Computed values

optB88-vdW//r2SCAN+rVV10 run on TiN(111), with a full layer of F in the places of the next N, reaction Ru(dmbd)(CO)3 → Ru(dmbd)(CO)2* + CO (Ru(dmbd)(CO)3 = tricarbonyl(2,3-dimethylbutadiene)ruthenium), 0.93 nm² cell (remark: r2SCAN+rVV10 missed its lab check on barriers; a higher saddle may lie on the way) finished: surface reaction barrier starting from the adsorbed state = 1.62 eV, transition-state level, with the zero of energy at the separated reactants = 0.91 eV